Computed values

Co5 Mn6 Ni1 (001) (Immm), slab thickness = 6.0 Å by hybrid DFT (HSE06) => computed VBM–CBM gap 0.00 eV